First-principles data

We ran LAK on r2SCAN geometries on amorphous InGaZnO4 of low density (5.53 g/cm³) (defect-free) (remark: such values missed their lab check; a learned potential made the glass) and found that its mean size of the quadrupole coupling C_Q of ⁶⁷Zn (highest of 8 quenched samples) is 27.2 MHz, its scatter (1σ) of the mean size of the quadrupole coupling C_Q of ⁶⁷Zn (over 8 quenched samples) is 1.8 MHz, its mean size of the quadrupole coupling C_Q of ⁷¹Ga (mean over 8 quenched samples) is 16.3 MHz, its mean size of the quadrupole coupling C_Q of ⁷¹Ga (lowest of 8 quenched samples) is 14.5 MHz, its mean size of the quadrupole coupling C_Q of ⁷¹Ga (highest of 8 quenched samples) is 17.6 MHz and its scatter (1σ) of the mean size of the quadrupole coupling C_Q of ⁷¹Ga (over 8 quenched samples) is 1.0 MHz.